- NiAl in Pm-3m, Ru migration by the vacancy mechanism, starting from Ru on Al's site and a vacancy of Al, whose lowest pair has Ru moved to Ni's site: DFT-r2SCAN (remark: not checked against measurements; a lower, disordered structure isn't counted; an upper bound; activation energies built on it missed their lab check) activation energy for migration in three dimensions 2.44 eV, peak energy of the highest impurity–vacancy exchange step, measured from the most strongly bound impurity–vacancy pair 1.34 eV
- the product complex of the gas-phase abstraction TiCpCl3 + GeH3 → TiCpCl2 + GeH3Cl, doublet: PBE0-D3(BJ)//ωB97X-D3(BJ) (remark: not checked against measurements) ΔH(298 K) relative to separated reactants -98.9 kJ mol⁻¹
- cubic yttrium oxide, Si_Y, charge +2, C1 but nearly C2 symmetry, atom: the defect's Si, with 4 O as neighbours: DFT-r2SCAN on-site IFC along the stiffest principal axis (rest of the lattice fixed) 35.9 eV/Å², middle eigenvalue of the on-site force-constant matrix with all other atoms held fixed 34.0 eV/Å², minimum principal value of the onsite force-constant tensor Φii (all other atoms clamped) 31.6 eV/Å²
- A-type lanthanum oxide, Zr_La-v_O associate, most stable geometry for each charge state: DFT-HSE06 (remark: its two charges lie on unlike sites or axes; not checked against measurements) (2+/+) CTL above the VBM 4.14 eV, shift per unit pressure of the (+2/+1) defect level measured from the valence band edge, ET − EV 28 meV/GPa, pressure coefficient of EC − ε(+2/+1) -23 meV/GPa
- gaseous V(NtBu)I3⁺, doublet, cation of: (tert-butylimido)triiodovanadium: ωB97X-D3(BJ) ZPE 3.539 eV
- cubic cobalt (Co) in Fm-3m, Ar–vacancy complex, FM host, equilibrated vacancies, Ar pressure 1 bar, solid solution only: PBEsol on rescaled RPBE geometries (remark: not checked against measurements) log10 of the argon solubility (atoms per host atom) at 100 °C -107.2, log10 of the argon solubility (atoms per host atom) at 400 °C -62.1, log10 of the argon solubility (atoms per host atom) at 800 °C -41.2
- WC in P-6m2, WC-type structure, in uniaxial strain normal to (11-20), lateral lattice held: DFT-r2SCAN elastic strain energy per atom under a tensile strain of 36% 1416.3 meV/atom
- the gas-phase oxygen transfer Rh(hfac)(CO)2 + N2O → RhO(hfac)(CO)2 + N2, hfac: hexafluoroacetylacetonate: ωB97M-V on a saddle from the learned potential OrbMol-v2 (remark: not checked against measurements; DFT didn't confirm this saddle; a far lower saddle may exist) singlet transition-state energy without ZPE relative to the free reactants 199.2 kJ mol⁻¹
- α-cristobalite SiO2(101) with a single-silanol surface concentration of 4.9 × 10¹⁴ cm⁻², reaction O-Zr(NEtMe)(OH)2* + H2O → O-Zr(OH)3* + HNEtMe (co-reactant's ligand exchange; following O-H* + Zr(NEtMe)4 → O-Zr(NEtMe)3* + HNEtMe and then O-Zr(NEtMe)3* + H2O → O-Zr(NEtMe)2(OH)* + HNEtMe and then O-Zr(NEtMe)2(OH)* + H2O → O-Zr(NEtMe)(OH)2* + HNEtMe; the grafted Zr is bonded to one O and one OH of the surface), 1.63 nm² surface cell: r2SCAN+rVV10 highest occupied level of the slab relative to the vacuum level before the reaction -5.42 eV, slab LUMO energy relative to vacuum before the reaction step -1.33 eV, Δμz per cell at the TS relative to the surface before reaction (z along the outward normal) 0.12 e Å
- PtSSe (Se-Pt-S upward) stacked on GaS in the AbbA CbA configuration, site letters run upward, cations lowercase and anions uppercase, layers constrained to equal in-plane lattice constants: rev-vdW-DF2 (remark: not checked against measurements; sensitive to the choice of valence shells) energy with respect to the AbbA BaC stacking configuration 0.41 meV per unit cell, interlayer separation measured between the facing planes of atoms 3.091 Å
- monoclinic ZrO2 in P21/c, La on Zr's site next to N on O's site, charge -1, spin 1/2, on the O site with 4 Zr at a mean 2.21 Å, about C1 symmetry, nucleus: O with 3 Zr at 2.05 to 2.13 Å, 2.83 Å from the atom with the most spin: DFT-HSE06 (remark: this charge is never the stable one) ¹⁷O isotropic hyperfine coupling constant -3.86 MHz, A_dip(¹⁷O) (A∥ = A_iso + 2A_dip) -2.44 MHz, quadrupolar coupling constant χ of oxygen-17 -0.62 MHz, asymmetry parameter η 0.54, spin density integrated over the atom's Voronoi cell 0.013 electrons, net s-electron spin within the atom's projector augmented-wave sphere 0.001 electrons
- amorphous Al2O3 with a surface OH density of 7.2 nm⁻², C atom (in C12H31MoN4; bonded to N and 3 C; one of 2 alike) of reacted Mo(NtBu)2(NMe2)2 (turned into C12H31MoN4 (with H from the slab, on O)), areal coverage of 0.45 per square nanometer: r2SCAN on r2SCAN+rVV10 geometries (remark: one small patch, and a learned potential made the glass; the surface is metastable, as it has a lower form; other products may be lower) Bader charge on C in the ground state 0.44 e, final-state Bader charge of C, including the core-hole charge -0.68 e, Bader electron gain ΔN of the adsorbate in response to core ionization (overestimates the transferred charge) 0.08, range of initial-state C 1s core-level shifts among like atoms (max − min) 0.05 eV